r²SCAN with HSE06 band edges predicts that interstitial P in MgZnO2 (Pmc21) (an ordered alloy) (remark: a lower state may be missing; a charge may not be stable; the host's gap may be too narrow) has a (-/0) CTL above the VBM of 3.84 eV and a (-/0) CTL below the CBM of 0.03 eV. hybrid DFT (HSE06) gives lead at the molybdenum position in hexagonal molybdenum(IV) telluride (remark: spin-orbit coupling matters here, and is left out; a charge may not be stable) a (2-/-) CTL above the VBM of 1.13 eV and a (2-/-) CTL below the CBM of 0.07 eV. hybrid DFT (HSE06) gives the complex formed by oxygen at an interstitial site and a substitutional platinum dopant in elemental silicon (net spin 0 μB at charge 0 and 1 μB at charge -1) a (-/0) CTL above the VBM of 0.93 eV and a (-/0) CTL below the CBM of 0.21 eV. r²SCAN+rVV10 with HSE06 band edges gives barium at the aluminum position in aluminium antimonide (remark: spin-orbit coupling matters here, and is left out; this method missed its lab check) a (-/0) CTL above the VBM of 0.85 eV and a (-/0) CTL below the CBM of 0.90 eV. DFT (r2SCAN) gives the complex formed by magnesium at the silicon position and magnesium at the silicon position in 4H-carborundum (on the hexagonal site of Si and the quasi-cubic site of Si, net spin 2 μB at charge 0 and 3 μB at charge -1, in a metastable form at charge 0) (remark: may be a broken-symmetry spin state; the spin is unsure; this method missed its lab check) a (-/0) CTL above the VBM of 0.40 eV and a (-/0) CTL below the CBM of 2.21 eV. hybrid DFT (HSE06) predicts that free-standing 2H-MoS2 monolayer with an adsorbed Mn atom (remark: such values missed their lab check) has a (+/2+) CTL above the VBM of -0.18 eV, a (+/2+) CTL below the CBM of 2.41 eV, a vacuum-referenced (+2/+1) charge transition level of -6.56 eV, a (0/+) CTL above the VBM of 1.65 eV, a (0/+) CTL below the CBM of 0.57 eV and a vacuum-referenced (+1/0) charge transition level of -4.72 eV. DD-r²SCAN predicts that rhenium at the titanium position in antiferrodistortive strontium titanium oxide (net spin 2 μB at charge +1 and 3 μB at charge 0) (remark: depends on the cell's size; may include a distortion of the host itself) has a (0/+) CTL above the VBM of 2.60 eV and a (0/+) CTL below the CBM of 1.15 eV. HISS gives Ir on Al's site in wurtzite AlN (P63mc) (net spin 0 μB at charge +2 and 1 μB at charge +1) (remark: this method missed its lab check) a (+/2+) CTL above the VBM of 1.88 eV and a (+/2+) CTL below the CBM of 4.74 eV.